Computed values

When a substitutional Cu impurity at the Ga site (Cu_Ga) in GaN (gallium nitride) (charge 0, spin 1, about Cs symmetry, nucleus: Ga with 4 N at 1.94 to 1.95 Å, 3.23 Å from the atom with the most spin, mean of 2 alike) is calculated with r2SCAN on HSE06 geometries (remark: the isotropic part lacks core polarization; in a test radical the isotropic part was over 25% off the all-electron value), the gallium-69 contact hyperfine constant is -27.2 MHz and the Ga-69 dipolar hyperfine constant A_dip (A∥ = A_iso + 2A_dip) is -0.63 MHz.
We ran PBEsol on HSE06 geometries on N at an interstitial site (N_i) in beta-gallium oxide in C2/m, No. 12 (charge +1, spin 1, about Cs symmetry, nucleus: Ga with 4 O at 1.79 to 2.01 Å, 2.69 Å from the atom with the most spin) (remark: the isotropic part lacks core polarization) and found that its gallium-69 contact hyperfine constant is 42.9 MHz and its Ga-69 dipolar hyperfine constant A_dip (A∥ = A_iso + 2A_dip) is 6.37 MHz.
When a complex of a Zn-site vacancy and a substitutional Sn impurity at the In site (V_Zn–Sn_In) in InGaZnO4 (IGZO) in P2/m, No. 10 (Ga and Zn ordered in rows, charge 0, spin 1/2, on the In site with 6 O at a mean 2.19 Å, about C1 symmetry, nucleus: Ga with 5 O at 1.86 to 2.17 Å, 1.89 Å from the atom with the most spin) is calculated with r2SCAN on HSE06 geometries (remark: this charge is never the stable one; the isotropic part lacks core polarization; in a test radical the isotropic part was over 25% off the all-electron value), the gallium-69 contact hyperfine constant is -100 MHz and the Ga-69 dipolar hyperfine constant A_dip (A∥ = A_iso + 2A_dip) is -1.20 MHz.